Relaxed structures from a DFT study of Ti on Ga's site in GaAs (F-43m)

They can include metastable forms, forms that only their symmetry keeps from distorting, and reference structures, such as a clean host or a free molecule. Many lattices were held, and may come from another functional. Learned potentials proposed many of the starting structures, and made any amorphous part.

A supercell with the defect (108 As, 107 Ga and 1 Ti atoms, net moment 1 μB), relaxed in HSE06:
216
Lattice="0 0 -17.0037 17.0042 0 0 0 -17.0043 0" pbc="T T T"
Ti 0.005 -0.008 -16.997
As 7.085 -15.587 -15.588
As 12.756 -15.589 -15.586
As 9.919 -12.753 -15.587
As 15.589 -12.756 -15.587
As 4.255 -12.749 -15.586
As 1.417 -9.919 -15.587
As 7.086 -9.918 -15.586
As 12.753 -9.919 -15.587
As 4.251 -7.085 -15.587
As 9.918 -7.086 -15.586
As 15.588 -7.085 -15.587
As 7.085 -4.251 -15.587
As 12.748 -4.256 -15.585
As 1.414 -4.247 -15.585
As 4.249 -1.414 -15.587
As 9.919 -1.416 -15.588
As 1.446 -15.56 -15.535
As 15.556 -1.445 -15.532
Ga 5.67 -14.171 -14.168
Ga 11.338 -14.17 -14.171
Ga 2.833 -11.335 -14.168
Ga 8.503 -11.336 -14.17
Ga 14.171 -11.338 -14.171
Ga 0 -8.502 -14.169
Ga 5.668 -8.501 -14.169
Ga 11.336 -8.503 -14.17
Ga 2.834 -5.667 -14.171
Ga 8.501 -5.668 -14.17
Ga 14.172 -5.669 -14.169
Ga 5.666 -2.834 -14.171
Ga 11.335 -2.833 -14.169
Ga 8.502 0 -14.169
Ga 2.854 -17 -14.144
Ga 0.005 -14.15 -14.144
Ga 17 -2.854 -14.141
Ga 14.152 -0.001 -14.143
As 9.919 -15.586 -12.754
As 7.085 -12.752 -12.754
As 12.753 -12.753 -12.753
As 4.252 -9.918 -12.754
As 9.919 -9.919 -12.753
As 15.586 -9.919 -12.754
As 1.418 -7.085 -12.753
As 7.085 -7.085 -12.753
As 12.752 -7.085 -12.754
As 4.251 -4.251 -12.753
As 9.918 -4.252 -12.754
As 7.085 -1.417 -12.754
As 4.267 -15.585 -12.734
As 15.584 -15.585 -12.745
As 1.419 -12.738 -12.735
As 15.585 -4.267 -12.734
As 1.419 -1.42 -12.745
As 12.738 -1.419 -12.735
Ga 11.327 -17.002 -11.326
Ga 2.836 -14.169 -11.33
Ga 8.503 -14.169 -11.337
Ga 14.168 -14.168 -11.331
Ga 5.669 -11.335 -11.336
Ga 11.336 -11.336 -11.337
Ga 17.002 -11.327 -11.326
Ga 2.836 -8.501 -11.337
Ga 8.502 -8.502 -11.336
Ga 14.169 -8.503 -11.337
Ga 0.002 -5.678 -11.325
Ga 5.668 -5.668 -11.337
Ga 11.335 -5.669 -11.336
Ga 2.836 -2.836 -11.332
Ga 8.501 -2.836 -11.337
Ga 14.169 -2.836 -11.33
Ga 0.001 0 -11.333
Ga 5.678 -0.003 -11.325
As 1.417 -15.587 -9.917
As 7.09 -15.585 -9.916
As 12.75 -15.585 -9.916
As 4.253 -12.75 -9.917
As 9.918 -12.752 -9.92
As 15.585 -12.75 -9.916
As 1.419 -9.914 -9.916
As 7.085 -9.919 -9.919
As 12.751 -9.918 -9.92
As 4.252 -7.085 -9.92
As 9.918 -7.085 -9.919
As 15.585 -7.091 -9.915
As 1.418 -4.254 -9.916
As 7.085 -4.252 -9.92
As 12.75 -4.254 -9.917
As 4.253 -1.418 -9.916
As 9.914 -1.419 -9.916
As 15.586 -1.417 -9.917
Ga 0 -14.168 -8.502
Ga 5.671 -14.168 -8.502
Ga 11.334 -14.168 -8.501
Ga 2.836 -11.334 -8.502
Ga 8.502 -11.336 -8.502
Ga 14.168 -11.334 -8.501
Ga 0 -8.503 -8.501
Ga 5.669 -8.502 -8.502
Ga 11.335 -8.502 -8.502
Ga 2.836 -5.671 -8.502
Ga 8.502 -5.669 -8.502
Ga 14.168 -5.671 -8.502
Ga 0 -2.836 -8.502
Ga 5.67 -2.836 -8.502
Ga 11.334 -2.836 -8.502
Ga 2.836 0 -8.502
Ga 8.503 0 -8.502
Ga 14.168 0 -8.502
As 4.254 -15.585 -7.088
As 9.914 -15.585 -7.088
As 15.587 -15.587 -7.087
As 1.418 -12.75 -7.088
As 7.086 -12.752 -7.084
As 12.75 -12.75 -7.087
As 4.252 -9.918 -7.084
As 9.918 -9.919 -7.085
As 15.585 -9.914 -7.087
As 1.419 -7.09 -7.088
As 7.085 -7.085 -7.085
As 12.751 -7.086 -7.084
As 4.253 -4.254 -7.087
As 9.918 -4.252 -7.084
As 15.585 -4.254 -7.088
As 1.417 -1.417 -7.088
As 7.09 -1.419 -7.088
As 12.75 -1.418 -7.088
Ga 5.678 -17.002 -5.677
Ga 2.836 -14.168 -5.672
Ga 8.502 -14.169 -5.666
Ga 14.169 -14.169 -5.673
Ga 0.002 -11.328 -5.677
Ga 5.669 -11.336 -5.667
Ga 11.335 -11.335 -5.667
Ga 2.835 -8.503 -5.666
Ga 8.502 -8.502 -5.668
Ga 14.169 -8.502 -5.666
Ga 5.669 -5.669 -5.667
Ga 11.336 -5.668 -5.667
Ga 17.002 -5.678 -5.677
Ga 2.835 -2.836 -5.674
Ga 8.503 -2.835 -5.666
Ga 14.168 -2.836 -5.672
Ga 0 0 -5.67
Ga 11.327 -0.002 -5.677
As 1.419 -15.583 -4.259
As 7.085 -15.586 -4.251
As 12.739 -15.585 -4.269
As 4.251 -12.753 -4.252
As 9.918 -12.752 -4.25
As 15.585 -12.739 -4.268
As 1.417 -9.919 -4.251
As 7.085 -9.919 -4.251
As 12.752 -9.919 -4.25
As 4.252 -7.085 -4.25
As 9.919 -7.085 -4.251
As 15.586 -7.085 -4.25
As 1.419 -4.266 -4.269
As 7.085 -4.252 -4.251
As 12.753 -4.251 -4.251
As 4.266 -1.42 -4.27
As 9.919 -1.417 -4.251
As 15.583 -1.419 -4.258
Ga 14.153 -17 -2.859
Ga 16.999 -14.154 -2.857
Ga 0.002 -2.853 -2.861
Ga 2.854 -0.003 -2.861
Ga 5.667 -14.17 -2.833
Ga 11.335 -14.171 -2.835
Ga 2.834 -11.337 -2.833
Ga 8.502 -11.336 -2.834
Ga 14.171 -11.335 -2.835
Ga 0 -8.502 -2.834
Ga 5.669 -8.503 -2.834
Ga 11.336 -8.502 -2.833
Ga 2.833 -5.669 -2.835
Ga 8.503 -5.669 -2.834
Ga 14.17 -5.667 -2.833
Ga 5.669 -2.833 -2.835
Ga 11.338 -2.834 -2.833
Ga 8.502 0 -2.834
As 15.566 -15.566 -1.465
As 1.446 -1.442 -1.473
As 4.249 -15.59 -1.419
As 9.919 -15.588 -1.417
As 1.414 -12.756 -1.419
As 7.085 -12.753 -1.417
As 12.749 -12.75 -1.419
As 4.251 -9.919 -1.417
As 9.918 -9.918 -1.417
As 15.588 -9.92 -1.417
As 1.417 -7.085 -1.417
As 7.087 -7.087 -1.417
As 12.753 -7.085 -1.417
As 4.256 -4.256 -1.418
As 9.919 -4.251 -1.417
As 15.59 -4.249 -1.418
As 7.085 -1.416 -1.417
As 12.755 -1.415 -1.419
Ga 2.841 -14.165 0.001
Ga 8.502 -14.17 0
Ga 14.166 -14.166 -0.004
Ga 0 -11.338 0.001
Ga 5.671 -11.334 -0.001
Ga 11.334 -11.335 0
Ga 2.835 -8.502 0.001
Ga 8.503 -8.503 0
Ga 14.17 -8.503 0
Ga 0 -5.667 0.001
Ga 5.671 -5.671 0.001
Ga 11.333 -5.671 -0.001
Ga 2.84 -2.84 -0.004
Ga 8.502 -2.834 0
Ga 14.162 -2.84 0.001
Ga 5.668 -0.001 0
Ga 11.337 0 0
